DFT results

Task: estimate the HSE06 result for Bi on Ga's site in β-Ga2O3 (space group C2/m) (charge +1, spin 1/2, on the Ga site with 6 O at a mean 2.00 Å, about Cs symmetry, nucleus: Ga with 6 O at 1.91 to 2.12 Å, 3.16 Å from the atom with the most spin, mean of 2 alike) (remark: the isotropic part lacks core polarization).
Answer: isotropic hf interaction constant a of ⁶⁹Ga -13.2 MHz and ⁶⁹Ga anisotropic hyperfine parameter b (A∥ = a + 2b) 0.28 MHz